[r2SCAN+rVV10] amorphous SiO2 slab carrying 4.1 F atoms per nm² of surface, etch step (*O)2SiF2 + ClF3(g) → (*O)SiF3 + *OClF2 (ClF3 breaking the Si-O back bond; once the site has reacted with 1 HF), cleavage of the 1.60 Å bond of the Si initially coordinated by F at 1.56 and 1.57 Å and O at 1.60 and 1.60 Å, cell area 1.45 nm² (remark: one patch of a glass that a learned potential made; one site of one small amorphous model; the surface is metastable, as it has a lower form): Si-F distance at the transition state (a bond that the reaction forms) = 1.66 Å, O-Cl distance at the transition state (a bond that the reaction forms) = 2.05 Å, fluorine–chlorine separation in the transition state for the bond that breaks = 2.22 Å, silicon–oxygen separation in the transition state for the bond that breaks = 1.92 Å
[r2SCAN+rVV10] β-phase Si3N4 (0001) surface functionalized with NH2 at 6.0 groups/nm² and NH at 6.0 groups/nm², etch step (*N)2Si(OH)2 + HF(g) → (*N)SiF(OH)2 + *NH (HF breaking the Si-N back bond; once the site has reacted with 1 H2O; the site also has a dative bond to *NH2), A_cell = 1.50 nm²: Si-F distance at the transition state (a bond that the reaction forms) = 2.53 Å, N-H distance at the transition state (a bond that the reaction forms) = 1.33 Å, fluorine–hydrogen separation in the transition state for the bond that breaks = 1.14 Å, silicon–nitrogen separation in the transition state for the bond that breaks = 2.06 Å, TS imaginary frequency (lower bound) = 402 cm⁻¹